We ran transition-state theory on r2SCAN+rVV10 on the reaction BCl3(g) → BCl2* + Cl* (dissociative adsorption) at two bonded surface atoms (bare Si and bare Si) on otherwise hydrogen-terminated Si(110) surface (1.25 nm² cell) (remark: this method missed its lab check on barriers; a barrierless path may exist) and found that its log₁₀ of the first-order rate constant for reaction from the adsorbed state, in s⁻¹, at 800 °C is 11.9 and its log₁₀ of the first-order rate constant for reaction from the adsorbed state, in s⁻¹, at 1000 °C is 12.0.
When an O atom (bonded to 2 Ga and 1 Zn; 3.37 Å from the defect) at an O vacancy (charge +2; the missing O was bonded to 1 In and 2 Zn; nearest metals Zn at 2.6 Å, Zn at 2.7 Å, In at 3.1 Å, Zn at 3.5 Å and Ga at 3.6 Å) in amorphous InGaZnO4 cooled from the melt at 270 K/ps is calculated with r2SCAN meta-GGA (remark: such values missed their lab check; a learned potential made the glass; includes a lasting rearrangement of the glass; the sign means little, as η is near 1), the ¹⁷O quadrupole coupling constant (C_Q) is 3.48 MHz and the quadrupolar asymmetry parameter ηQ is 0.90.
We ran HSE06 hybrid DFT on an O vacancy with added S near the interface of amorphous Al2O3 on amorphous InGaZnO4 (1.2 Å into the amorphous Al2O3 from interface 1) (remark: one site in one model) and found that its integrated spin density in charge state 0 is 0.00 Bohr magnetons, its shortest bond length of the S atom, to Al, charge state 0 is 2.198 Å and its intrinsic atomic orbital charge, S atom, q = 0 is -0.33 e.
When Ge (Fd-3m) with Sb on 1.85% of the Ge sites (8.1×10²⁰ cm⁻³) (periodic array of neutral dopants, at the undoped r2SCAN lattice, no spin-orbit coupling, conduction band edge taken at L) is calculated with HSE06 on r2SCAN geometries (remark: not checked against measurements; the sampled k-points may miss some valleys), the EF − EC (undoped host with the same number of electrons in jellium) is 0.435 eV.